Calculated properties

Within DFT (r2SCAN), Al₃Be₁₇Co₄ in P4̄3m, cubic (spin-orbit: if heavy) is found to have a ρ_ph(300 K) along the best-conducting direction (r2SCAN, SOC-corrected where applicable) of 19.64 μΩ cm, a resistivity anisotropy ρ_max/ρ_min (r2SCAN, with any spin-orbit correction) of 1.00, an electrical resistivity due to phonon scattering at 77 K in the Ziman approximation, using r2SCAN with any correction for spin-orbit interaction of 0.75 μΩ cm, a temperature coefficient of the phonon-limited resistivity at room temperature of 0.531 % per K, a r2SCAN Drude scattering time τ of electrons at room temperature, including any SOC correction of 29.7 fs and an ω_p (r2SCAN + SOC correction, if any) of 2.90 eV.

Within DFT (r2SCAN), AlY₃C₃ in Pnma, orthorhombic is found to have a bulk modulus B of 117 GPa.

Within r2SCAN+U, InCu₃O₆ in Cmmm, orthorhombic is found to have an atomic volume of 10 Å³/atom.

Within r2SCAN+rVV10, NaYSnTe3 in Imm2 is found to have a heat of formation of -1.1 eV per atom.

calcite-type CrBO₃ (temperature: 300) was studied in DFT (r2SCAN), where its four-phonon contribution to the total scattering rate of heat-carrying phonons at room temperature (BTE, r2SCAN) equals 2.0 % and its Λ_50 at room temperature (phonon BTE, r2SCAN) equals 74.6 nm.

AlAuZn₂Te₄ in Pmn2₁, orthorhombic (temperature: 300) was studied in r2SCAN+rVV10, where its lattice contribution to the thermal conductivity at room temperature, maximized over direction (Boltzmann equation, r2SCAN functional) equals 1.38 W/(m·K), its direction-averaged phonon thermal conductivity of the isotopically pure crystal at room temperature from the Boltzmann transport equation with r2SCAN equals 1.25 W/(m·K), its four-phonon contribution to the total scattering rate of heat-carrying phonons at room temperature (BTE, r2SCAN) equals 27.2 %, its Λ_50 at room temperature (phonon BTE, r2SCAN) equals 63.6 nm, its r2SCAN phonon thermal conductivity in the a direction at room temperature from Boltzmann transport theory equals 1.38 W/(m·K) and its lattice thermal conductivity along the b axis at room temperature (BTE, r2SCAN) equals 1.03 W/(m·K).

Within r2SCAN+U, WTaO₄ in Cmmm, orthorhombic is found to have a maximum on-site magnetic moment of 1.46 μB, a J_s of 0.00 T and a min(E_non-FM) − E_FM of -131 meV per magnetic atom.

The (100) surface of Rb4Zn9Sb14 in P23 was studied in DFT (r2SCAN), where its specific surface energy equals 0.3 J m⁻².

TaSr₄O₆ in I4/mcm, tetragonal was studied in DFT (r2SCAN), where its smallest principal value of ħω_p equals 0.10 eV, its E_p,mid/E_p,max of the three principal plasma energies equals 1, its solar absorptance α_s (flat surface) equals 66 %, its light transmittance τ_v of a layer of thickness 10 nm under daylight illumination equals 96 %, its quasi-static Q_LSPR (−ε_1/ε_2) at 633 nm equals 0.00 and its spectral reflectance at 633 nm equals 1 %.

IrIn2 in Fddd was studied in DFT (r2SCAN), where its E_p,mid/E_p,max of the three principal plasma energies equals 0.87, its solar absorptance α_s (flat surface) equals 42 %, its light transmittance τ_v of a layer of thickness 10 nm under daylight illumination equals 40 %, its quasi-static Q_LSPR (−ε_1/ε_2) at 633 nm equals 0.07, its spectral reflectance at 633 nm equals 44 % and its reflectance difference between polarizations at 633 nm equals 23 points.

VCuLi₂S₄ in P4̄2m, tetragonal was studied in DFT (r2SCAN), where its heat of formation equals -1.1 eV per atom.

Ru₃FeSi₄ in R3̄m, rhombohedral was studied in DFT (r2SCAN), where its r2SCAN resistivity of a square wire of width 8 nm at room temperature equals 27.7 μΩ cm.

Within a learned potential, at 300 K with vibrations, on a structure that the potential relaxed and DFT didn't, Ti2Cu2B3 in Cmcm is found to have a finite-temperature volume V at room temperature (MLIP, vibrations included) of 10.10 Å³/atom.

Cs3BiTe3 in C2/c was studied in hybrid DFT (HSE06), where its calculated direct gap E_g^dir equals 1.94 eV and its calculated energy gap including spin-orbit interaction equals 1.55 eV.

tetragonal AgI was studied in r2SCAN+D4, where its heat of formation equals -0.3 eV per atom. Experimentally, AgI (iodargyrite, P63mc) has a formation enthalpy of -61.8 kJ/mol (298 K).

PF₃ in P6₃mc, hexagonal was studied in rev-vdW-DF2, where its heat of formation equals -2.4 eV per atom.

Within DFT (r2SCAN), KBa3Ce3PaAs8 in R-3m is found to have a rigidity modulus of 31 GPa and an elastic modulus of 78 GPa.

Within DFT (r2SCAN), Ge9Si in R3m is found to have a net spin moment of 0.0 μ_B/atom.

Within DFT (r2SCAN), L21 ZnNi₂Ge is found to have a net spin moment of 0.0 μ_B/atom.

the CClF₃ (101̄1) surface in R3m, rhombohedral was studied in r2SCAN+rVV10, where its specific surface energy equals 0.1 J m⁻².

Within r2SCAN+rVV10, ordered Cd₀.₅Zn₀.₅As₂ in Pc, monoclinic is found to have a net spin moment of 0.0 μ_B/atom.

Within ensemble Monte Carlo (on r2SCAN's valleys corrected by HSE06), rutile GeO2 in P42/mnm (bands: hse06, direction: fastest, kelvin: 300, field: 300, length: 50) is found to have an electron ⟨v⟩ over the first 50 nm travelled at F = 300 kV/cm of 2.30 10⁷ cm/s and an electron drift mobility in the field direction from Monte Carlo simulation of 480 cm² V⁻¹ s⁻¹.

Within DFT (r2SCAN), CuAgB₂Se₄ in I4̄, tetragonal is found to have a heat of formation of -0.1 eV per atom.

Within DFT (r2SCAN), ilmenite-type SnMgO₃ is found to have an atomic volume of 11 Å³/atom.

Within r2SCAN, with independent particles, HgGe₅Si₂SbAs in Imm2, orthorhombic is found to have a film extinction coefficient at 365 nm of 2.31 and a film n at 365 nm of 3.97.

Within DFT (r2SCAN), Ti₄HgPb₃O₁₂ in I4mm, tetragonal is found to have a rigidity modulus of 45 GPa and an elastic modulus of 113 GPa.

CuLi₂ in Fmmm, orthorhombic (spin-orbit: if heavy) was studied in anisotropic Eliashberg theory in r2SCAN, where its anisotropic Eliashberg T_c (r2SCAN, with any spin-orbit correction) equals 0.0 K.

Within TASK, ordered W₀.₅Mo₀.₅S₂ in P6̄m2, hexagonal is found to have a calculated difference between the minimum direct gap and the fundamental gap with the TASK functional of 0.35 eV.

Within r2SCAN+rVV10, HfY₂S₅ in Pnma, orthorhombic is found to have a bulk modulus B of 95 GPa.

Within derived from AMSET without the carriers' screening of phonons (r2SCAN's bands fitted to HSE06's, with spin-orbit coupling), and from the phonons' Boltzmann equation (r2SCAN+rVV10), ordered Ga₀.₅Al₀.₅Te in R3m, rhombohedral (temperature: 300) is found to have a peak n-type ZT at 600 K with the lattice thermal conductivity scaled from 300 K of 0.22.

Sn3TeSe2 in P21/c (temperature: 600, bands: hse06, carriers: electrons, doping: 19) was studied in perturbation theory (r2SCAN), where its electronic contribution to the dielectric constant as entered in AMSET equals 16.7.

Within r2SCAN+U, the Nb₂CaO₆ (101̄2) surface in P3̄, trigonal is found to have a specific surface energy of 0.8 J m⁻².